* BiSeBr (space group P3m1), sheet, 1 layer: r2SCAN+D3(BJ) hole eff. mass (directional harmonic avg.) 0.929 m_0
* rhombohedral Ga₂CaB₂O₇ (space group R-3c): DFT-PBEsol (remark: doubtful) hole eff. mass (directional harmonic avg.) 8.315 m_0